We ran PBE0-D3(BJ) on the gas-phase reaction Cu(acac)(CNMe) → Cu(acac) + CNMe (CNMe: methyl isocyanide, acac: acetylacetonato) and found that its Cu-C distance to the leaving ligand in the reactant is 1.789 Å, its total Wiberg-Mayer bond order to the leaving ligand is 0.67, its relaxed force constant of the bond that breaks is 256 N/m, its Bader charge on the leaving ligand in the reactant is 0.00 e and its electronic dissociation energy to unrelaxed fragments is 206 kJ/mol.